Calculations on BuSH adsorbed on amorphous SiO2 with 4.1 OH per nm² (adsorbed as the whole molecule, 0.69 per square nanometre) with r²SCAN+rVV10 (remark: one small patch, and a learned potential made the glass; the surface is metastable, as it has a lower form) yield a surface distortion energy of 0.11 eV, an adsorbate distortion energy of 0.01 eV, an adsorbate-surface interaction energy E_int at the adsorbed geometry of -1.06 eV and a nonlocal vdW term of the adsorption energy of -0.44 eV.